Simulation summary

With r2SCAN, we obtain for Y5AlGe2 (space group I4/mcm) a bare plasma frequency ωpl of 1.72 eV, an RMS Fermi velocity of 2.56 ×10⁵ m/s, a ρ0 × λ of 46.9 ×10⁻¹⁶ Ω m², a minimum plasma frequency of 1.42 eV, a Drude plasma energy (maximum over directions) of 1.85 eV and a product of bulk resistivity and mean free path (ρ0λ) along the optimal axis of 42.1 ×10⁻¹⁶ Ω m². Calculations on Ba4IrPd (space group C2/c) with r2SCAN+rVV10 yield a bare plasma frequency ωpl of 1.45 eV, an RMS Fermi velocity of 2.54 ×10⁵ m/s, a ρ0 × λ of 66.5 ×10⁻¹⁶ Ω m², a minimum plasma frequency of 1.16 eV, a Drude plasma energy (maximum over directions) of 1.69 eV and a product of bulk resistivity and mean free path (ρ0λ) along the optimal axis of 51.8 ×10⁻¹⁶ Ω m². With r2SCAN, we obtain for TaNi14Si (space group P4/mmm) a bare plasma frequency ωpl of 2.86 eV, an RMS Fermi velocity of 2.03 ×10⁵ m/s, a ρ0 × λ of 15.6 ×10⁻¹⁶ Ω m², a minimum plasma frequency of 2.54 eV, a Drude plasma energy (maximum over directions) of 3.01 eV and a product of bulk resistivity and mean free path (ρ0λ) along the optimal axis of 14.4 ×10⁻¹⁶ Ω m². With r2SCAN+rVV10, we obtain for NaBaH (space group P4/nmm) a bare plasma frequency ωpl of 1.80 eV, an RMS Fermi velocity of 4.21 ×10⁵ m/s, a ρ0 × λ of 68.4 ×10⁻¹⁶ Ω m², a minimum plasma frequency of 1.64 eV, a Drude plasma energy (maximum over directions) of 1.87 eV and a product of bulk resistivity and mean free path (ρ0λ) along the optimal axis of 65.5 ×10⁻¹⁶ Ω m². With r2SCAN, we obtain for Tm3Co11B4 (space group P6/mmm) a bare plasma frequency ωpl of 2.80 eV, an RMS Fermi velocity of 2.83 ×10⁵ m/s, a ρ0 × λ of 20.9 ×10⁻¹⁶ Ω m², a minimum plasma frequency of 2.54 eV, a Drude plasma energy (maximum over directions) of 3.24 eV and a product of bulk resistivity and mean free path (ρ0λ) along the optimal axis of 20.5 ×10⁻¹⁶ Ω m². With r2SCAN, we obtain for MnNi2Pt9 (space group P4/mmm) a bare plasma frequency ωpl of 5.30 eV, an RMS Fermi velocity of 4.13 ×10⁵ m/s, a ρ0 × λ of 8.21 ×10⁻¹⁶ Ω m², a minimum plasma frequency of 4.63 eV, a Drude plasma energy (maximum over directions) of 5.61 eV and a product of bulk resistivity and mean free path (ρ0λ) along the optimal axis of 7.35 ×10⁻¹⁶ Ω m². With r2SCAN, we obtain for FeNiRh4In2 (space group P4/mmm) a bare plasma frequency ωpl of 4.05 eV, an RMS Fermi velocity of 6.18 ×10⁵ m/s, a ρ0 × λ of 25.5 ×10⁻¹⁶ Ω m², a minimum plasma frequency of 3.95 eV, a Drude plasma energy (maximum over directions) of 4.10 eV and a product of bulk resistivity and mean free path (ρ0λ) along the optimal axis of 23.6 ×10⁻¹⁶ Ω m². Calculations on Zr2CuSi (space group P2_1/m) with r2SCAN yield a bare plasma frequency ωpl of 2.69 eV, an RMS Fermi velocity of 2.98 ×10⁵ m/s, a ρ0 × λ of 21.6 ×10⁻¹⁶ Ω m², a minimum plasma frequency of 1.74 eV, a Drude plasma energy (maximum over directions) of 3.87 eV and a product of bulk resistivity and mean free path (ρ0λ) along the optimal axis of 11.1 ×10⁻¹⁶ Ω m². With r2SCAN, we obtain for Ba4Pd2Zn3 (space group C2/m) a bare plasma frequency ωpl of 2.13 eV, an RMS Fermi velocity of 2.98 ×10⁵ m/s, a ρ0 × λ of 34.8 ×10⁻¹⁶ Ω m², a minimum plasma frequency of 1.61 eV, a Drude plasma energy (maximum over directions) of 2.54 eV and a product of bulk resistivity and mean free path (ρ0λ) along the optimal axis of 25.7 ×10⁻¹⁶ Ω m². Calculations on BaCu (space group Pnma) with r2SCAN yield a bare plasma frequency ωpl of 2.07 eV, an RMS Fermi velocity of 3.79 ×10⁵ m/s, a ρ0 × λ of 49.3 ×10⁻¹⁶ Ω m², a minimum plasma frequency of 1.90 eV, a Drude plasma energy (maximum over directions) of 2.38 eV and a product of bulk resistivity and mean free path (ρ0λ) along the optimal axis of 43.2 ×10⁻¹⁶ Ω m². Calculations on BaSr2Ge (space group Cmcm) with r2SCAN yield a bare plasma frequency ωpl of 1.04 eV, an RMS Fermi velocity of 2.64 ×10⁵ m/s, a ρ0 × λ of 129 ×10⁻¹⁶ Ω m², a minimum plasma frequency of 0.69 eV, a Drude plasma energy (maximum over directions) of 1.32 eV and a product of bulk resistivity and mean free path (ρ0λ) along the optimal axis of 81.2 ×10⁻¹⁶ Ω m². With r2SCAN, we obtain for Er2Co7B3 (space group P6/mmm) a bare plasma frequency ωpl of 2.20 eV, an RMS Fermi velocity of 2.38 ×10⁵ m/s, a ρ0 × λ of 28.1 ×10⁻¹⁶ Ω m², a minimum plasma frequency of 1.86 eV, a Drude plasma energy (maximum over directions) of 2.75 eV and a product of bulk resistivity and mean free path (ρ0λ) along the optimal axis of 23.1 ×10⁻¹⁶ Ω m². With r2SCAN, we obtain for Sr6ZnIn (space group I4/mmm) a bare plasma frequency ωpl of 2.09 eV, an RMS Fermi velocity of 3.77 ×10⁵ m/s, a ρ0 × λ of 46.1 ×10⁻¹⁶ Ω m², a minimum plasma frequency of 1.75 eV, a Drude plasma energy (maximum over directions) of 2.63 eV and a product of bulk resistivity and mean free path (ρ0λ) along the optimal axis of 32.8 ×10⁻¹⁶ Ω m². Calculations on Ba6IrN (space group C2/m) with r2SCAN+rVV10 yield a bare plasma frequency ωpl of 1.22 eV, an RMS Fermi velocity of 2.14 ×10⁵ m/s, a ρ0 × λ of 75.9 ×10⁻¹⁶ Ω m², a minimum plasma frequency of 0.84 eV, a Drude plasma energy (maximum over directions) of 1.51 eV and a product of bulk resistivity and mean free path (ρ0λ) along the optimal axis of 53.3 ×10⁻¹⁶ Ω m². With r2SCAN, we obtain for La2Ir (space group Cmc21) a bare plasma frequency ωpl of 2.08 eV, an RMS Fermi velocity of 2.85 ×10⁵ m/s, a ρ0 × λ of 36.3 ×10⁻¹⁶ Ω m², a minimum plasma frequency of 1.77 eV, a Drude plasma energy (maximum over directions) of 2.56 eV and a product of bulk resistivity and mean free path (ρ0λ) along the optimal axis of 24.7 ×10⁻¹⁶ Ω m². Calculations on SrNiN (space group P4/mmm) with r2SCAN yield a bare plasma frequency ωpl of 1.05 eV, an RMS Fermi velocity of 2.66 ×10⁵ m/s, a ρ0 × λ of 137 ×10⁻¹⁶ Ω m², a minimum plasma frequency of 0.74 eV, a Drude plasma energy (maximum over directions) of 1.49 eV and a product of bulk resistivity and mean free path (ρ0λ) along the optimal axis of 69.9 ×10⁻¹⁶ Ω m². With r2SCAN, we obtain for Sr2Al (space group C2/m) a bare plasma frequency ωpl of 1.49 eV, an RMS Fermi velocity of 2.76 ×10⁵ m/s, a ρ0 × λ of 66.3 ×10⁻¹⁶ Ω m², a minimum plasma frequency of 1.21 eV, a Drude plasma energy (maximum over directions) of 1.81 eV and a product of bulk resistivity and mean free path (ρ0λ) along the optimal axis of 49.4 ×10⁻¹⁶ Ω m². With r2SCAN, we obtain for Ba3Sr2Au (space group Immm) a bare plasma frequency ωpl of 1.57 eV, an RMS Fermi velocity of 2.25 ×10⁵ m/s, a ρ0 × λ of 52.2 ×10⁻¹⁶ Ω m², a minimum plasma frequency of 1.41 eV, a Drude plasma energy (maximum over directions) of 1.77 eV and a product of bulk resistivity and mean free path (ρ0λ) along the optimal axis of 49.8 ×10⁻¹⁶ Ω m². With r2SCAN, we obtain for BaLa2Pt (space group R3m) a bare plasma frequency ωpl of 1.67 eV, an RMS Fermi velocity of 2.38 ×10⁵ m/s, a ρ0 × λ of 45.7 ×10⁻¹⁶ Ω m², a minimum plasma frequency of 1.41 eV, a Drude plasma energy (maximum over directions) of 1.79 eV and a product of bulk resistivity and mean free path (ρ0λ) along the optimal axis of 42.6 ×10⁻¹⁶ Ω m². Calculations on Y2FeAl3 (space group R-3m) with r2SCAN yield a bare plasma frequency ωpl of 3.91 eV, an RMS Fermi velocity of 4.20 ×10⁵ m/s, a ρ0 × λ of 14.9 ×10⁻¹⁶ Ω m², a minimum plasma frequency of 3.80 eV, a Drude plasma energy (maximum over directions) of 4.14 eV and a product of bulk resistivity and mean free path (ρ0λ) along the optimal axis of 13.0 ×10⁻¹⁶ Ω m². With r2SCAN, we obtain for Y3Al2 (space group P4_2/mnm) a bare plasma frequency ωpl of 1.10 eV, an RMS Fermi velocity of 1.38 ×10⁵ m/s, a ρ0 × λ of 59.9 ×10⁻¹⁶ Ω m², a minimum plasma frequency of 1.06 eV, a Drude plasma energy (maximum over directions) of 1.12 eV and a product of bulk resistivity and mean free path (ρ0λ) along the optimal axis of 56.8 ×10⁻¹⁶ Ω m². Calculations on Ba3SrMg2 (space group P4/mmm) with r2SCAN yield a bare plasma frequency ωpl of 2.20 eV, an RMS Fermi velocity of 3.35 ×10⁵ m/s, a ρ0 × λ of 36.0 ×10⁻¹⁶ Ω m², a minimum plasma frequency of 1.59 eV, a Drude plasma energy (maximum over directions) of 2.46 eV and a product of bulk resistivity and mean free path (ρ0λ) along the optimal axis of 29.4 ×10⁻¹⁶ Ω m². With r2SCAN, we obtain for Ba2Sr4Ca3 (space group C2/m) a bare plasma frequency ωpl of 0.71 eV, an RMS Fermi velocity of 1.82 ×10⁵ m/s, a ρ0 × λ of 208 ×10⁻¹⁶ Ω m², a minimum plasma frequency of 0.40 eV, a Drude plasma energy (maximum over directions) of 0.83 eV and a product of bulk resistivity and mean free path (ρ0λ) along the optimal axis of 157 ×10⁻¹⁶ Ω m². Calculations on SrLaCu (space group Pmma) with r2SCAN yield a bare plasma frequency ωpl of 2.05 eV, an RMS Fermi velocity of 2.74 ×10⁵ m/s, a ρ0 × λ of 35.4 ×10⁻¹⁶ Ω m², a minimum plasma frequency of 1.34 eV, a Drude plasma energy (maximum over directions) of 2.55 eV and a product of bulk resistivity and mean free path (ρ0λ) along the optimal axis of 23.1 ×10⁻¹⁶ Ω m². With r2SCAN, we obtain for Sr8CuIn2 (space group C2/m) a bare plasma frequency ωpl of 1.24 eV, an RMS Fermi velocity of 1.94 ×10⁵ m/s, a ρ0 × λ of 68.0 ×10⁻¹⁶ Ω m², a minimum plasma frequency of 0.95 eV, a Drude plasma energy (maximum over directions) of 1.46 eV and a product of bulk resistivity and mean free path (ρ0λ) along the optimal axis of 54.0 ×10⁻¹⁶ Ω m². Calculations on FeMoN2 (space group P63/mmc) with r2SCAN yield a bare plasma frequency ωpl of 2.35 eV, an RMS Fermi velocity of 3.22 ×10⁵ m/s, a ρ0 × λ of 30.7 ×10⁻¹⁶ Ω m², a minimum plasma frequency of 0.68 eV, a Drude plasma energy (maximum over directions) of 2.84 eV and a product of bulk resistivity and mean free path (ρ0λ) along the optimal axis of 21.1 ×10⁻¹⁶ Ω m². Calculations on BaSrCa2 (space group Cm) with r2SCAN yield a bare plasma frequency ωpl of 1.06 eV, an RMS Fermi velocity of 2.06 ×10⁵ m/s, a ρ0 × λ of 97.7 ×10⁻¹⁶ Ω m², a minimum plasma frequency of 0.86 eV, a Drude plasma energy (maximum over directions) of 1.24 eV and a product of bulk resistivity and mean free path (ρ0λ) along the optimal axis of 71.7 ×10⁻¹⁶ Ω m². Calculations on Ca2SnN (space group P21/m) with r2SCAN yield a bare plasma frequency ωpl of 3.00 eV, an RMS Fermi velocity of 7.16 ×10⁵ m/s, a ρ0 × λ of 43.4 ×10⁻¹⁶ Ω m², a minimum plasma frequency of 0.20 eV, a Drude plasma energy (maximum over directions) of 4.42 eV and a product of bulk resistivity and mean free path (ρ0λ) along the optimal axis of 20.6 ×10⁻¹⁶ Ω m². Calculations on Ca2Cu (space group C2/m) with r2SCAN yield a bare plasma frequency ωpl of 2.97 eV, an RMS Fermi velocity of 3.93 ×10⁵ m/s, a ρ0 × λ of 23.7 ×10⁻¹⁶ Ω m², a minimum plasma frequency of 2.56 eV, a Drude plasma energy (maximum over directions) of 3.27 eV and a product of bulk resistivity and mean free path (ρ0λ) along the optimal axis of 20.7 ×10⁻¹⁶ Ω m². Calculations on LaY3Ru (space group P-1) with r2SCAN yield a bare plasma frequency ωpl of 1.51 eV, an RMS Fermi velocity of 1.78 ×10⁵ m/s, a ρ0 × λ of 41.8 ×10⁻¹⁶ Ω m², a minimum plasma frequency of 1.35 eV, a Drude plasma energy (maximum over directions) of 1.69 eV and a product of bulk resistivity and mean free path (ρ0λ) along the optimal axis of 33.8 ×10⁻¹⁶ Ω m². With r2SCAN, we obtain for Ba2SrGa (space group P4/mmm) a bare plasma frequency ωpl of 2.31 eV, an RMS Fermi velocity of 4.03 ×10⁵ m/s, a ρ0 × λ of 40.7 ×10⁻¹⁶ Ω m², a minimum plasma frequency of 0.52 eV, a Drude plasma energy (maximum over directions) of 2.81 eV and a product of bulk resistivity and mean free path (ρ0λ) along the optimal axis of 27.7 ×10⁻¹⁶ Ω m². Calculations on TiVPt2 (space group P4/mmm) with r2SCAN yield a bare plasma frequency ωpl of 4.91 eV, an RMS Fermi velocity of 4.76 ×10⁵ m/s, a ρ0 × λ of 10.6 ×10⁻¹⁶ Ω m², a minimum plasma frequency of 4.58 eV, a Drude plasma energy (maximum over directions) of 5.52 eV and a product of bulk resistivity and mean free path (ρ0λ) along the optimal axis of 9.42 ×10⁻¹⁶ Ω m².